Computed values

Task: estimate the r2SCAN+SOC result for ZnAl₄As₄Se (R3m).
Answer: ni at 900 K 1.5e+15 cm^-3

Q: What does r2SCAN+rVV10 give for WMo₂Te₆ (P6̄m2)?
A: The NN Mo–Te separation is 2.72 Å and the NN W–Te separation is 2.72 Å.